Relaxed structures from a DFT study of interstitial K at the 90° Shockley partial in Si (Fd-3m)

They can include metastable forms and reference structures, such as a clean host or a free molecule. Learned potentials proposed many of the starting structures, and made any amorphous part.

The defect in the dipole's cell (KSi576, charge -1), relaxed in r2SCAN:
577
Lattice="18.8433 -18.9121 -0.0004 21.0148 18.9121 -0.0003 0 0 15.3992" pbc="T T T"
Si 16.447 -13.024 0.032
Si 23.085 -12.989 0.043
Si 18.662 -12.22 0.034
Si 25.255 -12.149 0.041
Si 11.917 -9.877 0.023
Si 25.224 -9.814 -0.001
Si 7.471 -6.659 0.042
Si 9.703 -5.797 0.04
Si 31.781 -2.831 0.005
Si 35.952 0.379 0.048
Si 32.921 6.629 0.022
Si 26.243 9.057 0.002
Si 28.483 9.856 0.021
Si 15.173 12.197 0.02
Si 21.759 12.21 0.025
Si 23.974 12.998 0.038
Si 17.31 15.267 0.012
Si 21.016 -16.155 0.082
Si 16.547 -15.386 0.073
Si 9.697 -3.379 0.063
Si 5.081 -2.749 0.094
Si 38.161 -0.384 0.059
Si 35.347 2.696 0.077
Si 8.645 2.902 0.128
Si 4.346 3.57 0.093
Si 23.886 15.358 0.072
Si 19.459 16.159 0.062
Si 4.771 -0.39 0.238
Si 2.526 0.403 0.151
Si 9.097 0.623 0.523
Si 11.359 0.633 1.426
Si 15.725 -0.401 1.703
Si 19.87 -3.559 1.848
Si 13.141 -3.484 1.825
Si 15.437 -2.749 1.828
Si 22.322 -0.391 1.81
Si 28.59 -0.437 1.783
Si 17.98 0.392 1.776
Si 24.553 0.412 1.796
Si 18.264 2.742 1.83
Si 11.771 2.916 1.788
Si 20.499 3.544 1.849
Si 13.983 3.602 1.81
Si 14.046 5.943 1.85
Si 15.263 -12.294 1.948
Si 15.257 -9.901 1.92
Si 21.941 -9.845 1.923
Si 28.524 -9.776 1.877
Si 17.494 -9.095 1.915
Si 10.802 -9.043 1.947
Si 24.136 -9.03 1.919
Si 30.759 -6.754 1.881
Si 17.533 -6.724 1.88
Si 24.153 -6.685 1.889
Si 13.076 -5.867 1.877
Si 19.765 -5.922 1.88
Si 26.356 -5.9 1.875
Si 32.926 -5.879 1.936
Si 26.417 -3.555 1.859
Si 28.626 -2.809 1.866
Si 22.1 -2.748 1.851
K 33.503 -0.012 1.946
Si 24.913 2.752 1.862
Si 27.209 3.496 1.869
Si 20.618 5.902 1.878
Si 27.302 5.871 1.902
Si 29.565 6.626 1.94
Si 16.251 6.712 1.87
Si 22.848 6.699 1.891
Si 9.686 6.816 1.867
Si 29.592 9.028 1.947
Si 16.277 9.058 1.902
Si 22.891 9.061 1.919
Si 11.911 9.836 1.877
Si 18.482 9.844 1.914
Si 25.122 9.848 1.931
Si 18.457 12.194 1.945
Si 17.709 -16.164 1.995
Si 19.9 -15.359 2.002
Si 19.787 -13.004 1.962
Si 21.982 -12.199 1.961
Si 10.82 -6.636 1.953
Si 6.319 -5.888 1.973
Si 6.254 -3.515 2.009
Si 32.878 -3.506 1.966
Si 35.138 -2.902 1.973
Si 8.473 -2.652 2.023
Si 30.736 0.389 2.008
Si 31.594 2.659 1.952
Si 5.444 2.77 2.029
Si 34.023 3.356 1.971
Si 7.569 3.669 2.04
Si 34.025 5.779 1.953
Si 7.509 6.002 1.971
Si 25.107 12.218 1.959
Si 20.651 13.006 1.955
Si 20.556 15.365 1.987
Si 22.756 16.155 2.005
Si 36.224 -0.86 2.057
Si 1.482 -0.392 2.083
Si 39.098 0.396 2.059
Si 5.827 0.423 2.194
Si 8.101 -0.312 2.381
Si 12.367 -0.306 3.423
Si 14.656 0.404 3.603
Si 12.022 -2.651 3.741
Si 19.039 -0.407 3.718
Si 21.279 0.404 3.747
Si 27.678 0.37 3.739
Si 14.984 2.75 3.728
Si 10.769 3.766 3.738
Si 18.619 -9.868 3.844
Si 25.221 -9.82 3.846
Si 14.151 -9.077 3.84
Si 20.833 -9.066 3.842
Si 27.416 -9.039 3.804
Si 14.185 -6.691 3.805
Si 20.858 -6.709 3.811
Si 27.415 -6.719 3.794
Si 29.634 -6.036 3.786
Si 16.436 -5.92 3.8
Si 23.068 -5.903 3.811
Si 29.631 -3.728 3.774
Si 16.534 -3.554 3.761
Si 23.153 -3.55 3.784
Si 18.791 -2.762 3.771
Si 25.364 -2.757 3.784
Si 25.488 -0.401 3.768
Si 28.257 2.685 3.833
Si 21.573 2.754 3.778
Si 17.204 3.54 3.757
Si 23.828 3.552 3.794
Si 17.313 5.898 3.791
Si 23.947 5.913 3.818
Si 10.775 6.072 3.78
Si 12.993 6.75 3.78
Si 19.53 6.692 3.806
Si 26.2 6.684 3.832
Si 19.571 9.048 3.836
Si 12.997 9.071 3.801
Si 21.784 9.849 3.847
Si 15.187 9.863 3.821
Si 21.017 -16.158 3.937
Si 16.527 -15.397 3.896
Si 16.434 -13.034 3.876
Si 23.083 -12.992 3.892
Si 18.651 -12.229 3.876
Si 25.253 -12.153 3.889
Si 11.913 -9.882 3.866
Si 7.472 -6.66 3.893
Si 9.703 -5.798 3.89
Si 9.698 -3.38 3.913
Si 31.747 -2.818 3.924
Si 5.083 -2.749 3.947
Si 35.32 2.682 3.888
Si 30.599 3.412 3.941
Si 4.346 3.568 3.944
Si 30.659 5.813 3.898
Si 32.914 6.621 3.881
Si 26.242 9.061 3.856
Si 28.483 9.855 3.876
Si 15.163 12.205 3.853
Si 21.76 12.209 3.876
Si 17.369 12.945 3.9
Si 23.976 12.997 3.889
Si 17.288 15.272 3.947
Si 23.888 15.357 3.925
Si 19.44 16.157 3.911
Si 38.059 -0.4 4.004
Si 2.53 0.402 4.023
Si 8.645 2.901 3.978
Si 4.775 -0.392 4.099
Si 35.798 0.348 4.067
Si 31.074 -0.576 4.257
Si 9.098 0.623 4.373
Si 11.358 0.633 5.276
Si 28.932 -0.638 5.406
Si 15.724 -0.401 5.557
Si 17.979 0.391 5.637
Si 11.769 2.916 5.638
Si 28.514 -9.785 5.727
Si 30.727 -6.769 5.722
Si 17.543 -6.708 5.731
Si 24.144 -6.704 5.737
Si 13.078 -5.868 5.726
Si 19.773 -5.913 5.733
Si 26.348 -5.937 5.721
Si 19.873 -3.553 5.704
Si 26.39 -3.605 5.704
Si 13.142 -3.484 5.674
Si 28.6 -2.929 5.688
Si 15.438 -2.75 5.679
Si 22.103 -2.746 5.713
Si 22.311 -0.392 5.696
Si 24.534 0.419 5.712
Si 18.263 2.742 5.683
Si 24.905 2.759 5.731
Si 20.498 3.545 5.707
Si 13.981 3.603 5.66
Si 14.044 5.943 5.7
Si 20.617 5.903 5.731
Si 16.247 6.715 5.714
Si 22.848 6.7 5.747
Si 9.682 6.81 5.717
Si 16.273 9.062 5.742
Si 11.897 9.825 5.723
Si 17.691 -16.169 5.84
Si 19.885 -15.359 5.845
Si 13.079 -13.048 5.802
Si 19.779 -13.006 5.807
Si 15.306 -12.234 5.795
Si 21.976 -12.206 5.809
Si 15.282 -9.862 5.769
Si 21.935 -9.853 5.772
Si 17.512 -9.072 5.765
Si 10.805 -9.045 5.797
Si 24.129 -9.044 5.768
Si 10.823 -6.637 5.801
Si 32.904 -5.954 5.783
Si 6.321 -5.889 5.824
Si 32.842 -3.617 5.831
Si 34.994 -2.787 5.839
Si 31.926 2.668 5.831
Si 27.195 3.515 5.761
Si 34.168 3.489 5.815
Si 27.299 5.885 5.768
Si 7.506 5.999 5.821
Si 29.562 6.643 5.818
Si 29.592 9.039 5.808
Si 22.892 9.062 5.771
Si 18.483 9.83 5.771
Si 25.123 9.847 5.786
Si 18.465 12.173 5.813
Si 25.109 12.217 5.811
Si 20.652 12.998 5.807
Si 20.558 15.354 5.834
Si 6.256 -3.516 5.859
Si 8.475 -2.652 5.873
Si 1.482 -0.403 5.946
Si 34.594 -0.448 5.937
Si 39.112 0.401 5.94
Si 5.445 2.768 5.879
Si 7.569 3.667 5.891
Si 22.755 16.146 5.857
Si 5.836 0.423 6.046
Si 32.278 0.32 6.058
Si 8.107 -0.312 6.233
Si 12.367 -0.307 7.271
Si 28.036 0.302 7.438
Si 25.729 -0.396 7.544
Si 14.651 0.404 7.452
Si 29.637 -6.04 7.646
Si 29.639 -3.736 7.63
Si 16.536 -3.55 7.613
Si 23.187 -3.534 7.636
Si 18.793 -2.759 7.626
Si 12.023 -2.652 7.59
Si 25.408 -2.741 7.628
Si 19.038 -0.405 7.581
Si 21.281 0.404 7.622
Si 28.375 2.657 7.633
Si 14.98 2.751 7.579
Si 21.574 2.753 7.636
Si 17.198 3.543 7.605
Si 10.769 3.767 7.589
Si 17.308 5.901 7.637
Si 10.774 6.073 7.63
Si 12.99 6.755 7.63
Si 16.451 -13.004 7.727
Si 23.081 -12.992 7.741
Si 18.666 -12.212 7.727
Si 25.252 -12.153 7.74
Si 11.923 -9.868 7.719
Si 18.631 -9.852 7.695
Si 25.22 -9.82 7.698
Si 14.161 -9.064 7.691
Si 20.845 -9.055 7.693
Si 27.416 -9.039 7.658
Si 7.474 -6.656 7.745
Si 14.189 -6.682 7.656
Si 20.874 -6.696 7.661
Si 27.417 -6.719 7.651
Si 16.441 -5.913 7.652
Si 23.088 -5.89 7.66
Si 9.706 -5.799 7.739
Si 30.716 3.378 7.745
Si 23.83 3.552 7.66
Si 30.704 5.792 7.733
Si 23.948 5.913 7.674
Si 32.943 6.644 7.728
Si 19.527 6.688 7.659
Si 26.201 6.684 7.696
Si 19.571 9.041 7.691
Si 12.993 9.077 7.651
Si 26.244 9.061 7.712
Si 15.192 9.848 7.672
Si 21.782 9.848 7.698
Si 28.484 9.861 7.732
Si 15.165 12.182 7.701
Si 21.762 12.206 7.726
Si 17.349 12.992 7.718
Si 23.977 12.996 7.739
Si 21.012 -16.158 7.778
Si 16.555 -15.363 7.753
Si 9.701 -3.381 7.761
Si 31.776 -2.875 7.78
Si 5.085 -2.748 7.795
Si 37.979 -0.404 7.805
Si 35.718 0.386 7.814
Si 35.358 2.739 7.752
Si 8.646 2.902 7.829
Si 4.342 3.567 7.791
Si 17.262 15.343 7.756
Si 23.891 15.354 7.773
Si 19.439 16.151 7.758
Si 4.785 -0.391 7.95
Si 2.541 0.404 7.866
Si 31.346 -0.591 8.126
Si 9.109 0.625 8.22
Si 11.364 0.634 9.126
Si 29.14 -0.585 9.298
Si 15.714 -0.4 9.407
Si 13.14 -3.483 9.526
Si 28.665 -2.87 9.543
Si 15.435 -2.748 9.53
Si 22.417 -0.391 9.516
Si 17.963 0.396 9.485
Si 24.696 0.394 9.51
Si 18.255 2.746 9.532
Si 11.771 2.918 9.488
Si 13.981 3.607 9.511
Si 15.32 -12.216 9.649
Si 15.291 -9.847 9.621
Si 21.945 -9.843 9.623
Si 28.516 -9.784 9.58
Si 17.521 -9.061 9.616
Si 10.81 -9.04 9.648
Si 24.14 -9.029 9.619
Si 30.733 -6.764 9.584
Si 17.553 -6.698 9.581
Si 24.165 -6.684 9.589
Si 32.922 -5.977 9.635
Si 13.078 -5.865 9.577
Si 19.785 -5.904 9.582
Si 26.37 -5.902 9.575
Si 26.442 -3.56 9.558
Si 19.891 -3.545 9.552
Si 22.127 -2.738 9.558
Si 24.961 2.744 9.562
Si 20.49 3.545 9.554
Si 27.269 3.463 9.579
Si 27.329 5.85 9.604
Si 14.042 5.947 9.551
Si 20.614 5.899 9.579
Si 16.248 6.712 9.566
Si 22.842 6.703 9.595
Si 9.682 6.811 9.569
Si 16.274 9.055 9.595
Si 22.891 9.063 9.619
Si 11.898 9.83 9.579
Si 18.475 9.847 9.61
Si 25.121 9.853 9.633
Si 18.448 12.199 9.638
Si 20.646 12.998 9.65
Si 17.701 -16.155 9.685
Si 19.896 -15.355 9.696
Si 13.096 -13.028 9.657
Si 19.786 -12.999 9.659
Si 21.983 -12.198 9.66
Si 10.824 -6.634 9.653
Si 6.322 -5.883 9.671
Si 32.876 -3.651 9.679
Si 6.26 -3.513 9.706
Si 35.013 -2.768 9.681
Si 8.479 -2.653 9.721
Si 39.054 0.4 9.718
Si 31.972 2.654 9.682
Si 5.444 2.769 9.727
Si 34.191 3.514 9.676
Si 7.568 3.669 9.74
Si 7.506 6.001 9.671
Si 29.587 6.624 9.65
Si 29.602 9.028 9.65
Si 25.111 12.219 9.659
Si 20.551 15.352 9.679
Si 22.749 16.147 9.697
Si 1.447 -0.402 9.758
Si 34.719 -0.41 9.775
Si 32.465 0.325 9.922
Si 5.856 0.426 9.887
Si 8.121 -0.311 10.08
Si 12.363 -0.306 11.124
Si 14.647 0.406 11.304
Si 12.021 -2.652 11.442
Si 19.055 -0.403 11.405
Si 25.804 -0.378 11.425
Si 28.173 0.27 11.405
Si 21.308 0.401 11.423
Si 14.98 2.751 11.429
Si 10.769 3.766 11.439
Si 18.637 -9.846 11.546
Si 25.226 -9.812 11.549
Si 14.164 -9.06 11.543
Si 20.851 -9.048 11.543
Si 27.421 -9.026 11.508
Si 14.191 -6.679 11.507
Si 20.883 -6.689 11.511
Si 27.43 -6.702 11.503
Si 29.646 -6.005 11.504
Si 16.443 -5.911 11.5
Si 23.098 -5.879 11.511
Si 29.674 -3.693 11.496
Si 16.539 -3.547 11.46
Si 23.208 -3.523 11.484
Si 18.797 -2.756 11.468
Si 25.43 -2.717 11.479
Si 28.398 2.641 11.5
Si 21.582 2.752 11.468
Si 17.197 3.545 11.458
Si 23.84 3.547 11.476
Si 17.307 5.903 11.492
Si 23.951 5.909 11.509
Si 10.774 6.072 11.481
Si 19.527 6.69 11.502
Si 26.205 6.679 11.518
Si 12.989 6.757 11.483
Si 19.571 9.042 11.525
Si 12.993 9.08 11.507
Si 26.245 9.058 11.549
Si 15.196 9.84 11.527
Si 21.782 9.848 11.544
Si 21.014 -16.154 11.631
Si 16.569 -15.355 11.607
Si 16.46 -12.996 11.578
Si 23.085 -12.988 11.592
Si 18.673 -12.206 11.579
Si 25.255 -12.147 11.59
Si 11.927 -9.864 11.571
Si 7.472 -6.654 11.59
Si 9.705 -5.798 11.59
Si 9.699 -3.381 11.613
Si 31.825 -2.856 11.606
Si 5.085 -2.749 11.638
Si 38.035 -0.399 11.648
Si 35.377 2.745 11.609
Si 30.733 3.375 11.581
Si 4.344 3.571 11.641
Si 30.715 5.789 11.575
Si 32.95 6.649 11.58
Si 28.483 9.864 11.567
Si 15.173 12.17 11.558
Si 21.762 12.207 11.57
Si 17.354 12.988 11.565
Si 23.977 12.997 11.584
Si 17.271 15.338 11.594
Si 23.891 15.355 11.615
Si 19.448 16.15 11.609
Si 2.545 0.407 11.676
Si 35.802 0.399 11.67
Si 8.646 2.902 11.678
Si 4.786 -0.39 11.772
Si 31.453 -0.555 11.866
Si 9.103 0.624 12.074
Si 11.359 0.635 12.98
Si 15.725 -0.4 13.25
Si 22.371 -0.389 13.346
Si 17.98 0.393 13.32
Si 24.619 0.406 13.311
Si 11.771 2.917 13.339
Si 28.517 -9.78 13.43
Si 17.551 -6.7 13.431
Si 24.169 -6.679 13.44
Si 30.729 -6.749 13.441
Si 13.078 -5.866 13.428
Si 19.782 -5.905 13.429
Si 26.375 -5.891 13.427
Si 13.142 -3.483 13.376
Si 19.886 -3.546 13.397
Si 26.451 -3.547 13.408
Si 28.674 -2.85 13.42
Si 15.437 -2.748 13.377
Si 22.12 -2.739 13.398
Si 29.254 -0.576 13.384
Si 18.265 2.744 13.377
Si 24.93 2.75 13.396
Si 20.5 3.546 13.395
Si 27.22 3.494 13.389
Si 13.981 3.605 13.362
Si 14.044 5.944 13.401
Si 20.617 5.904 13.425
Si 27.309 5.87 13.437
Si 16.247 6.715 13.423
Si 22.849 6.699 13.437
Si 9.682 6.814 13.418
Si 11.896 9.841 13.432
Si 17.705 -16.158 13.537
Si 13.101 -13.028 13.51
Si 19.789 -12.996 13.512
Si 15.323 -12.219 13.502
Si 21.985 -12.194 13.511
Si 15.292 -9.85 13.472
Si 21.947 -9.84 13.474
Si 17.521 -9.063 13.466
Si 10.806 -9.042 13.497
Si 24.142 -9.024 13.47
Si 10.823 -6.635 13.504
Si 32.925 -5.978 13.488
Si 6.319 -5.887 13.521
Si 32.879 -3.656 13.515
Si 35.024 -2.797 13.528
Si 39.161 0.415 13.518
Si 31.982 2.677 13.519
Si 34.203 3.516 13.534
Si 7.506 6.001 13.521
Si 29.564 6.648 13.468
Si 29.593 9.043 13.488
Si 16.274 9.061 13.455
Si 22.891 9.062 13.467
Si 18.485 9.829 13.451
Si 25.123 9.847 13.478
Si 18.468 12.171 13.467
Si 25.107 12.217 13.507
Si 20.656 12.997 13.496
Si 20.563 15.353 13.53
Si 22.761 16.146 13.542
Si 19.896 -15.35 13.551
Si 6.253 -3.515 13.556
Si 8.472 -2.653 13.571
Si 1.514 -0.401 13.589
Si 34.8 -0.44 13.606
Si 5.443 2.77 13.577
Si 7.567 3.668 13.589
Si 5.827 0.423 13.736
Si 32.595 0.375 13.655
Si 8.101 -0.312 13.928
Si 12.368 -0.307 14.973
Si 27.86 0.339 15.122
Si 31.156 -0.578 15.199
Si 14.656 0.404 15.151
Si 16.438 -5.917 15.35
Si 16.536 -3.552 15.309
Si 23.18 -3.536 15.331
Si 18.792 -2.76 15.315
Si 12.021 -2.651 15.291
Si 25.395 -2.733 15.322
Si 19.045 -0.406 15.255
Si 25.612 -0.38 15.257
Si 21.289 0.404 15.27
Si 28.289 2.676 15.318
Si 14.985 2.75 15.277
Si 21.578 2.753 15.32
Si 30.614 3.426 15.35
Si 17.204 3.541 15.305
Si 23.835 3.547 15.328
Si 10.769 3.767 15.289
Si 17.312 5.899 15.341
Si 10.775 6.073 15.33
Si 12.992 6.754 15.33
Si 18.627 -9.86 15.397
Si 14.154 -9.073 15.393
Si 20.841 -9.057 15.394
Si 27.418 -9.029 15.358
Si 14.187 -6.688 15.358
Si 20.87 -6.7 15.36
Si 27.421 -6.707 15.355
Si 29.636 -6.013 15.373
Si 23.082 -5.89 15.358
Si 29.645 -3.701 15.365
Si 30.668 5.821 15.391
Si 23.949 5.909 15.361
Si 19.53 6.693 15.354
Si 26.203 6.678 15.371
Si 19.571 9.049 15.383
Si 12.998 9.076 15.351
Si 21.783 9.85 15.396
Si 15.192 9.858 15.387
Si 17.38 12.941 15.391
